First-principles data

Task: estimate the HISS result for monoclinic Al1 Cl6 Co1 in C2 (remark: doubtful).
Answer: electron band mass 3.94 mₑ

Task: estimate the PBEsol result for hexagonal Cd1 S2 Sn1 in P6_3mc.
Answer: electron band mass 0.31 mₑ

Task: estimate the r²SCAN+D3(BJ) result for monoclinic Cd1 Mg4 Te8 Zn3 in C2.
Answer: electron band mass 0.16 mₑ

Task: estimate the HSE06 result for a 2D slab of monoclinic ordered MoSe0.5Te1.5 in Cm (2 layers thick).
Answer: electron band mass 0.62 mₑ

Task: estimate the r²SCAN result for NaLiSeO4 in I-4.
Answer: electron band mass 0.66 mₑ

Task: estimate the r²SCAN result for Li2RaGeTeSe3 in Cm.
Answer: electron band mass 0.41 mₑ

Task: estimate the r²SCAN result for rhombohedral H4 In4 K3 Rb1 Sb4 in R3m.
Answer: electron band mass 0.09 mₑ

Q: What does SCAN give for trigonal At1 O6 Rh1 Sr1 in P312?
A: The electron band mass is 1.39 mₑ.